DFT-PBE gives a (100)-oriented InGa2Al3Sb6 surface in C2, no. 5 (film thickness 20.0 Å) a conduction band minimum below the vacuum level of 4.06 eV.
DFT-PBE predicts that the Na_{Ca} defect in CaMgZn4As4 in P2/m, no. 10 (1 of 4 replaced) (remark: doubtful: it includes the strain energy of another functional's geometry) has a substitutional energy of 1.59 eV.
MACE-MPA-0 (machine-learned potential) predicts that TaSiC2 in R3m, no. 160 has a c44 of 42.21 GPa.
optB86b-vdW predicts that ThCu2 in P6/mmm, no. 191 has a DOS within ~0.2 eV of E_F of 0.754 states/eV per atom and a mean magnitude of the group velocity on the Fermi surface of 4.014 10⁵ m/s.
HSE06@PBE gives WMoS2Te2 in Cm a computed minimum vertical band gap of 1.500 eV.
DFT-r2SCAN predicts that Ti2TaNi2PdGe3 in Amm2, no. 38 (remark: doubtful: it includes the strain energy of another functional's geometry) has an enthalpy of mixing ΔH_mix from the Amm2 end members Ti2TaPd3Ge3 and Ti2TaNi3Ge3 of 3.833 meV atom⁻¹.
r2SCAN+rVV10 gives the Re_{Mo} defect (site 1 of 3) in WMo3S4Te4 in P3m1, no. 156 (1 of 9 replaced) a substitutional energy of 1.57 eV.
LAK gives ordered Mg0.75Cd0.25O in C2/m, no. 12 a computed bandgap of 2.93 eV.